* chalcopyrite InGaP$_{2}$: r2SCAN E$_{form}$ -0.44 eV/atom
* V0.75Fe1.25O3 [R-3c], random alloy: r²SCAN+U E$_{form}$ -2.00 eV/atom
* Zr$_{2}$Si$_{0.75}$Ir$_{0.25}$ [#140], random solid solution: r2SCAN E$_{form}$ -0.77 eV/atom
* In0.5La0.5Te [Fm-3m], random alloy: r²SCAN+rVV10 E$_{form}$ -1.18 eV/atom
* Cd0.25Mg0.75Se [P63mc], random alloy: r²SCAN+rVV10 E$_{form}$ -1.27 eV/atom
* V$_{0.125}$Ti$_{0.875}$O$_{2}$ [#136], random solid solution: r²SCAN+U (remark: The cell didn't keep the structure that is given, since the atoms of one kind of site moved 0.10 Å together, so its values are those of a distorted form) E$_{form}$ -3.18 eV/atom
* LiCaTmF$_{6}$ [#102]: r2SCAN E$_{form}$ -4.05 eV/atom
* Sn(Se$_{0.7405}$Te$_{0.2595}$)$_{2}$ [#164], random solid solution: r²SCAN+rVV10 E$_{form}$ -0.35 eV/atom
* MgGe$_{0.375}$Si$_{0.625}$As$_{2}$ [#122], random solid solution: r2SCAN E$_{form}$ -0.40 eV/atom
* Al$_{0.923}$B$_{0.077}$P [#216], random solid solution: r2SCAN E$_{form}$ -0.67 eV/atom
* Fe$_{0.75}$Al$_{0.25}$BO$_{3}$ [#167], random solid solution: r²SCAN+U E$_{form}$ -2.40 eV/atom
* Hf$_{0.5}$Ti$_{0.5}$S$_{3}$ [#11], random solid solution: r²SCAN+rVV10 E$_{form}$ -1.27 eV/atom
* Co$_{2}$Fe$_{0.5}$V$_{0.5}$Al [#225], random solid solution: r2SCAN E$_{form}$ -0.41 eV/atom
* Ru$_{0.233}$Rh$_{0.767}$Al [#221], random solid solution: r2SCAN E$_{form}$ -1.11 eV/atom
* GdB$_{2}$C$_{2}$ [#127]: r2SCAN E$_{form}$ -0.51 eV/atom
* Lu0.2Sc1.8Si2O7 [C2/m], random alloy: r2SCAN E$_{form}$ -3.44 eV/atom
* HfZr$_{5}$C$_{6}$ [#12]: r2SCAN E$_{form}$ -1.01 eV/atom
* BaSrIrGa [#160]: r²SCAN+rVV10 E$_{form}$ -0.45 eV/atom
* Ba$_{2}$YInTe$_{5}$ [#36]: r²SCAN+rVV10 E$_{form}$ -1.57 eV/atom
* SrAg2MnV2O8 [C2/c]: r²SCAN+U E$_{form}$ -2.12 eV/atom
* AgGaTe$_{2}$ [#122]: r²SCAN+rVV10 E$_{form}$ -0.30 eV/atom [measured: formation enthalpy = -119.6 kJ/mol (298 K, EMF)]
* CuIn$_{0.375}$B$_{0.625}$S$_{2}$ [#122], random solid solution: r2SCAN E$_{form}$ -0.45 eV/atom
* (Bi$_{0.9665}$B$_{0.0335}$)$_{2}$Te$_{3}$ [#166], random solid solution: r²SCAN+rVV10 (remark: The cell didn't keep the structure that is given, since its atoms moved up to 1.2 Å from their sites, so its values are those of a distorted form) E$_{form}$ -0.24 eV/atom
* CrRhSnO$_{6}$ [#102]: r2SCAN E$_{form}$ -1.60 eV/atom